Computed values

aqueous [ZnF3(OH)]²⁻ (tetrahedral, singlet) was studied in ωB97M-V/SMD//B3LYP-D4 with no outer waters, where its Wiberg bond index (WBI) between Zn and F equals 0.15 and its WBI(Zn–OH) equals 0.22.